DFT results

DFT-HSE06 run on wurtzite ZnO containing 75 at.% magnesium relative to total cations, zero pressure, one Mg₃₆Zn₁₂O₄₈ SQS (remark: not checked against measurements) finished: electromechanical coupling factor kt² = 20.0 %
DFT-PBEsol run on wurtzite AlN co-doped with Sr (4.17% of cation sites) and Zr (4.17% of cation sites), zero pressure, one Al₄₄Sr₂Zr₂N₄₈ SQS (remark: the same calculation in r2SCAN+rVV10 missed its lab check) finished: electromechanical coupling factor kt² = 9.1 %